Simulation summary

compound; symmetry; system; theory; remark; result
Mn in place of Al at the 180° domain wall on (11-20) in wurtzite AlN; -; the armchair inversion boundary, charge -1, one defect per 107 Å² of wall; PBEsol on r2SCAN+rVV10 geometries; "not checked against measurements; uncorrected for its images' field, which can attract the wall"; "defect binding energy at the domain wall, where positive values favor binding 0.013 eV; absolute energy difference between the two domains 0.000 eV"
bare Pt(111); -; "Si atom (in C5H16NSi2; bonded to N and 3 C) of reacted SiMe3(NHSiMe3) (split into C5H16NSi2 (on Pt) and CH3 (on Pt)), coverage 0.94 per nm²"; RPBE ΔSCF on r2SCAN+rVV10 geometries; "not checked against measurements; other products may be lower"; core-level Si 2p3/2 binding-energy shift (relative to Si bonded to N and 3 C in gaseous SiMe3(NHSiMe3), after adding the adsorbate-free surface's work function) 0.21 eV
amorphous InZnO_x (In/Zn = 1/5); -; "Zn atom (bonded to 4 O; 3.18 Å from the defect) at an O vacancy holding one H (charge +1; as H on metal; the missing O was bonded to 2 In and 2 Zn; nearest metals Zn at 2.0 Å, Zn at 2.0 Å, In at 2.2 Å, In at 2.9 Å and Zn at 3.2 Å)"; LAK on r2SCAN geometries; "such values missed their lab check; a learned potential made the glass"; QCC C_Q for Zn-67 16.3 MHz
an O vacancy near the interface of Al2O3 on In0.5Ga0.5As(110); -; 3.3 Å into the amorphous Al2O3 from interface 2, the lower (110) face of In0.5Ga0.5As against Al2O3, at a site bonded to 3 Al; HSE06; one site in one model; "total spin moment in charge state 0 0.00 μB; shortest Al–Al internuclear distance across the vacancy with defect charge q = 0 2.74 Å"
CO-precovered Ir(111) (7.8 CO per nm²) with adsorbed H2O; -; simulation cell of 1.03 nm² in the surface plane; RPBE//rev-vdW-DF2; "the same calculation in rev-vdW-DF2 missed its lab check on clean surfaces; it binds differently on the clean surface"; ΔE_ads relative to the clean surface (positive = weaker adsorption) 0.45 eV
unsupported (110) nanosheet comprising 8 cationic layers of m-Hf0.5Zr0.5O2 (P21/c); -; Hf and Zr on alternating planes, each surface covered with 1 NH3 per 38 Å² cell; r2SCAN on r2SCAN+rVV10 geometries; "not checked against measurements; sensitive to the arrangement of H"; absolute vacuum-level difference between the two surfaces 0.17 eV
amorphous InGaO_x (In/Ga = 1/1); -; "O atom (bonded to 2 In and 2 Ga; 3.25 Å from the defect) at interstitial H (charge +1; as a hydroxyl; nearest metals Ga at 2.3 Å, Ga at 2.5 Å, In at 2.7 Å, In at 2.8 Å and Ga at 3.3 Å)"; HSE06 on r2SCAN geometries; "such values missed their lab check; a learned potential made the glass; includes a lasting rearrangement of the glass"; C_Q(¹⁷O) 2.51 MHz
Si(100)-(2×1), with one H on each dimer atom; -; "band of the Ir-Si stretch of Si bonded to Ir and three Si (mixed with the motion of the slab's own bonds; one mode per cell) at the reacting site after the step Si-H* + Ir(acac)3 → Si-Ir(acac)2* + Hacac, 1.2 nm² cell"; rev-vdW-DF2; the product may have lower forms; mean length of the bonds involved in the stretch 2.326 Å
monoclinic hafnium dioxide; -; (N_{O}–Ti_{Hf}) defect complex, charge 0, spin 1/2, on the O site with 3 Hf at a mean 2.08 Å, about C1 symmetry, nucleus: Hf with 6 O at 2.04 to 2.24 Å and 1 N at 2.16 Å, 2.16 Å from the atom with the most spin; PBEsol on HSE06 geometries; "hardly checked against measurements for such a metal; this charge is never the stable one; the isotropic part lacks core polarization"; "isotropic component of the ¹⁷⁷Hf hyperfine tensor -15.1 MHz; dipolar ¹⁷⁷Hf hyperfine coupling constant T (A∥ = a_iso + 2T) 1.08 MHz"
F-terminated α-quartz SiO2(0001) (9.7 F/nm²); -; "etch step (*O)SiF3 + *Si-F → *O-*Si + SiF4(g) (SiF4 leaving, with a neighbour's F; once the site has reacted with 1 HF), periodic slab with a lateral area of 1.44 nm²"; HSE06-D3(BJ)//r2SCAN+rVV10; not checked against measurements; reaction energy to the adsorbed final state, before desorption 2.27 eV
amorphous multicomponent oxide with In, Ga and Zn cations in a mole ratio of 1:4:1; -; "Ga atom (bonded to 5 O; 3.64 Å from the defect) at an O vacancy holding one H (charge +1; as H on metal; the missing O was bonded to 2 Ga and 1 Zn; nearest metals Ga at 1.7 Å, Ga at 2.2 Å, Zn at 2.7 Å, Ga at 2.9 Å and Ga at 3.5 Å)"; HSE06 on r2SCAN geometries; "such values missed their lab check; a learned potential made the glass"; quadrupole interaction constant C_Q of the ⁷¹Ga nucleus 18.5 MHz
molybdenum monocarbide; P-6m2; bound F–vacancy pair, with the vacancy on the Mo site,, F at Mo vacancy, 5 Mo and 4 C neighbours, host C displaced off lattice sites, vacancy formation included, F2 gas and elemental Mo references; PBEsol on rescaled r2SCAN geometries; not checked against measurements; "energy of solution ΔE_sol (ZPE not included) 4.68 eV; heat of solution with the ZPE correction calculated in r2SCAN 4.71 eV"
clean β-Si3N4(0001) slab; -; "surface N atom (bonded to 2 Si, and to C of the adsorbate; 0.3 Å below the adsorbate-free surface's top heavy atom) beside intact adsorbed RuCp2, areal coverage of 0.67 per square nanometer"; PBEsol ΔSCF on r2SCAN+rVV10 geometries; "its lab check passed, but had no case like this; the surface is metastable, as it has a lower form; partly dissociated, with a bond stretched by over 18%"; "N 1s binding energy (referenced to the vacuum level of the adsorbate-free surface, calibrated to one measured line) 403.08 eV; N 1s chemical shift referenced to the substrate's own N 1s line 0.27 eV"
beryllium monoxide; P63mc; wurtzite-type, stretched along [10-10] with transverse and shear stresses relaxed to zero; r²SCAN; -; tensile modulus at low strain 413 GPa
interstitial C near the interface of Al2O3 on 4H-SiC(0001); -; 1.7 Å into the amorphous Al2O3 from interface 2, the C face, (000-1), of 4H-SiC against Al2O3, bonded to 1 Al + 2 O at charge 0, bonded to 2 Al + 1 O at charge -4; r²SCAN; "one site in one model; includes a wider rearrangement of the stack; involves a charge that breaks a bond of the interface's own; the defect moves or rebonds away from this site; not converged with the cell's size; the same calculation in HSE06 missed its lab check"; U_eff = E(q+1) + E(q−1) − 2E(q) at q = -3 -0.16 eV
amorphous In-Ga oxide (In:Ga = 3:1); -; O atom (neighbours Ga at 2.10 Å (which has 5 O), In at 2.20 Å (5 O), In at 2.21 Å (5 O), In at 2.21 Å (6 O)), defect-free, quenched sample 8, 1 eV broadening, energy scale calibrated to ZnO's measured peak; r2SCAN with a full core hole; "such values missed their lab check; a learned potential made the glass"; "O K-edge absorption onset at a cross section of 0.25 Mb 532.04 eV; E_centroid (O K-edge XAS, 528–548 eV) 538.26 eV; O K-edge NEXAFS peak position (1st of 3) 533.8 eV; O K-edge absorption peak energy (2nd of 3 peaks) 536.4 eV; photon energy at the 3rd of 3 O K-edge absorption maxima 539.4 eV"
zinc-blende gallium(III) antimonide; F-43m; Sb_{Ga} center, M_tot = 1 μ_B at q = +1, M_tot = 0 μ_B at q = 0; HSE06 + one-dimensional multiphonon theory; such values missed their lab check badly, and real capture can be far faster; "direct multiphonon electron capture cross-section at 300 K, charge state +1 3.3e-14 cm²; direct multiphonon electron capture cross-section at 150 K, charge state +1 5.5e-14 cm²; direct multiphonon electron capture cross-section at 450 K, charge state +1 2.3e-14 cm²; electron capture coefficient Cn at 300 K by direct multiphonon capture, initial charge state +1 2.1e-06 cm³/s; activation energy of the electron capture cross-section near 300 K, charge state +1 -0.02 eV"
cubic gallium monoarsenide; -; (As_{Ga}–Zn_{Ga}) defect complex, most stable geometry for each charge state; HSE06; -; "(0/−1) defect level above the top of the valence band 1.07 eV; pressure dependence of the (0/-1) level above EV, d(ET − EV)/dP 23 meV/GPa; pressure coefficient of EC − ε(0/-1) 94 meV/GPa"
surface step TaF_ads → Ta_ads + F_ads on Al3Ta(110) (Al-terminated) with 9.3 C per nm² preadsorbed; -; simulation cell of 1.4 nm² in the surface plane; harmonic transition-state theory on r2SCAN+rVV10//rev-vdW-DF2; "the same calculation in rev-vdW-DF2 missed its lab check on clean surfaces' barriers; the surface itself rearranges; the layer rearranges into a lower form than its reference; the layer has a lower arrangement that the search missed; the barrier may be too high, as the path starts above the reactants' lowest state; the saddle has no imaginary mode on a rigid slab; counts from the reactant's rearranged layer; the top may be too high, as its layer is in a higher form than the reactant's; the search may have missed a lower arrangement of the layer; may include a further rebuilding of the surface; the barrier may be too low, as DFT didn't follow the whole path"; base-10 logarithm of the per-site reverse rate constant in s⁻¹ at 300 °C and unit coverages -12.9
the reaction SiH3N(CH3)2* → SiH2N(CH3)2* + H* on Si-terminated MnP-type RhSi(011) (axes b < a < c) precovered with 10.1 F per nm²; -; 1.58 nm² cell; rev-vdW-DF2; "this method missed its lab check on clean surfaces' barriers; the layer has a lower arrangement that the search missed; the surface itself rearranges; counts from the reactant's rearranged layer; may include a further rebuilding of the surface; it binds differently on the clean surface"; ΔΔE_TS (covered − clean, each vs. gas phase) 0.92 eV
fluorinated anatase TiO2(101), with 5.2 terminal F and 5.2 bridging F per nm², after adsorbing 3.4 HF per nm²; -; removal of one surface atom as TiF4(g), lateral cell area of 1.16 nm²; r2SCAN+rVV10; "not checked against measurements; a rebuilt layer, which a real surface needn't reach; an upper bound"; removal energy of the most easily removed site found, with surface species providing any ligands 3.13 eV
4H-carborundum; -; (Mg_{Si}–Va_{Si}) defect complex, at the h site of Si and the k site of Si, spin moment 2 μB in charge state -2 and 3 μB in charge state -3; r²SCAN; "the same atoms are lower as another defect; the spin is unsure; may be a broken-symmetry spin state; the pair isn't bound at some charges; such values missed their lab check"; "reorganisation energy λ for q = -2, starting at the q = -3 equilibrium geometry 0.22 eV; S (q = -2, from the q = -3 geometry) 3.1; effective phonon energy ħΩ in charge state -2, along the -2/-3 configuration coordinate 53 meV; reorganisation energy λ for q = -3, starting at the q = -2 equilibrium geometry 0.22 eV; S (q = -3, from the q = -2 geometry) 3.2; effective phonon energy ħΩ in charge state -3, along the -2/-3 configuration coordinate 55 meV"
*MoO2Br2 → *MoOBr2 + *O on Mo(321) predosed with hydrogen to 10.8 atoms nm⁻²; -; simulation cell of 1.11 nm² in the surface plane; RPBE//rev-vdW-DF2; "it may split as it lands; a ligand has nearly left the adsorbed molecule; further bonds break past the saddle"; activation energy (Ea) relative to the adsorbed reactant state 0.49 eV
elementary step CH3OH* → CH2OH* + H* on PF3-covered Rh(111) with 3.0 preadsorbed PF3 per nm²; -; simulation cell of 1.01 nm² in the surface plane; harmonic transition-state theory on optB88-vdW//rev-vdW-DF2; the same calculation in rev-vdW-DF2 missed its lab check on clean surfaces' barriers; "log10 of the rate constant of the forward reaction in s⁻¹ at 200 °C 5.6; log10 of the rate constant of the forward reaction in s⁻¹ at 300 °C 6.8; log10 of the rate constant of the forward reaction in s⁻¹ at 400 °C 7.6; base-10 logarithm of the per-site reverse rate constant in s⁻¹ at 300 °C and unit coverages 6.5"
amorphous multicomponent oxide with In, Ga and Zn cations in a mole ratio of 1:3:6; -; Zn atom (bonded to 4 O at 1.94 to 1.95 Å), undefected host, quenched structure no. 6; r2SCAN with semicore states; "such values missed their lab check; a learned potential made the glass"; QCC C_Q for Zn-67 15.9 MHz
YAG (Y3Al5O12); Ia-3d; Fe on Al's site, on the 24d site with 4 O neighbours at a mean 1.77 Å; r²SCAN; -; "nearest-neighbour distance dNN of Fe (neighbour: O), charge +3 1.66 Å; off-center displacement of Fe (charge state +3) 0.00 Å; nearest-neighbour distance dNN of Fe (neighbour: O), charge +2 1.72 Å; off-center displacement of Fe (charge state +2) 0.00 Å; nearest-neighbour distance dNN of Fe (neighbour: O), charge +1 1.78 Å; off-center displacement of Fe (charge state +1) 0.01 Å"
elemental tantalum; Im-3m; tantalum interstitial at a 71° mixed dislocation with Burgers vector b = 1/2⟨111⟩, slip vector 1/2⟨111⟩ on (110), line sense along ⟨111⟩, one defect per 8.5 Å of dislocation length; r2SCAN on PBEsol geometries; "this method missed its lab check; may not be converged with the cell's size"; dislocation binding energy Eb (Eb > 0 means attraction) 3.89 eV
alpha-aluminium oxide; R-3c; (La_{Al}–La_{Al}) defect complex, most stable geometry for each charge state; HSE06; not checked against measurements; "relaxation volume in charge state -1 with the Fermi level at the valence band maximum 38.6 Å^3; ΔV_rel (q = -1, EF = EC) 30.4 Å^3"
formation of SiI* and Cl* from adsorbed SiClI on (010)-oriented ScSi with Sc/Si surface termination (Miller indices for c < a < b); -; -; optB88-vdW//rev-vdW-DF2; not checked against measurements; reaction energy E_rxn, non-interacting separate adsorbates -1.70 eV
hydroxylated (0001) surface of hexagonal La2O3 with 10.0 OH groups per nm²; -; reacted HCl (split into Cl (on La) and H (on O)), areal coverage of 0.83 per square nanometer; r2SCAN on r2SCAN+rVV10 geometries; "one of several forms of this termination; the surface is metastable, as it has a lower form; other products may be lower"; vacuum-level shift upon adsorption (vs. the adsorbate-free surface) 0.77 eV
protolytic elimination of HCl from WO2Cl2 + CH3SH to form WO2(CH3S)Cl in the gas phase; -; -; transition-state theory with Eckart tunneling on ωB97M-V//ωB97X-D3(BJ); this method missed its lab check on rates; "log10 of the bimolecular rate constant in cm³/(molecule·s) at 100 °C (high-pressure limit) -22.9; log10 of the bimolecular rate constant in cm³/(molecule·s) at 200 °C (high-pressure limit) -21.1; log10 of the bimolecular rate constant in cm³/(molecule·s) at 300 °C (high-pressure limit) -19.9; log10 of the bimolecular rate constant in cm³/(molecule·s) at 400 °C (high-pressure limit) -19.1"
germanium; Fd-3m; zinc on the germanium site at the undissociated screw dislocation, Burgers vector 1/2⟨110⟩, line along ⟨110⟩, core structure: glide set, reconstructed with a double period, one defect per 16.1 Å of line; dielectric-dependent r2SCAN hybrid on r2SCAN geometries; "the same calculation in r2SCAN missed its lab check in Si; an electronic state is unsure"; dislocation binding energy of the defect with charge -2, positive if attractive 0.39 eV